Simulation summary

[rev-vdW-DF2] pristine Cu(111), ordered monolayer of the alcohol C10H5F17O (R-OH → RO* + ½ H2, R = 1H,1H,2H,2H-perfluorodecyl), 3.64 molecules/nm², 2 per cell (remark: this kind of calculation missed its lab check; such tilts were far too large): average inclination of the tails to the substrate normal = 28.5 degrees
[rev-vdW-DF2] bare TiN(100), ordered monolayer of the phosphonic acid C12H24F3O3P (R-PO(OH)2 → RPO3H* + ½ H2, R = 12,12,12-trifluorododecyl), 3.2 molecules per nm², 2 per cell (remark: this kind of calculation missed its lab check; such tilts were far too large): average inclination of the tails to the substrate normal = 55.5 degrees
[rev-vdW-DF2] pristine W(110), ordered monolayer of the thiol C6H6S (R-SH → RS* + ½ H2, R = phenyl), 4.04 molecules/nm², 2 per cell (remark: this kind of calculation missed its lab check; such tilts were far too large; a ring has leant over, and binds through its carbons): average inclination of the tails to the substrate normal = 38.5 degrees
[rev-vdW-DF2] bare tetragonal SrTiO3(001), SrO-ended, ordered monolayer of the phosphonic acid C8H19O3P (R-PO(OH)2 → RPO3H* + H*, R = octyl, H* on a surface anion), 2.2 molecules per nm², 2 per cell (remark: this kind of calculation missed its lab check; such tilts were far too large; protons moved, so the layer isn't quite the equation's product; includes a rearrangement of the surface): average inclination of the tails to the substrate normal = 78 degrees